Calculated properties

Crystal  Case  Theory  Remark  Mode-averaged phonon scattering rate at 2 THz due solely to defect-induced mass disorder [ns⁻¹]  Mode-averaged phonon scattering rate at 3 THz due solely to defect-induced mass disorder [ns⁻¹]  Mode-averaged phonon scattering rate at 4 THz due solely to defect-induced mass disorder [ns⁻¹]  Mode-averaged phonon scattering rate at 6 THz due solely to defect-induced mass disorder [ns⁻¹]  Mode-averaged phonon scattering rate at 8 THz due solely to defect-induced mass disorder [ns⁻¹]  Mode-averaged phonon scattering rate at 12 THz due solely to defect-induced mass disorder [ns⁻¹]
4H-carborundum  Ca atom occupying a Si lattice site (Ca_{Si}), 4H polytype, quasi-cubic (k) Si site, charge -2, no free-carrier scattering, 1e20 defects/cm³  PBEsol (partly with r2SCAN force constants) + T-matrix and Boltzmann transport  the same calculation in r2SCAN missed its lab check on dopants that give free carriers; from a small supercell, whose images affect the defect strongly  0.016  0.087  0.32  2.7  21  18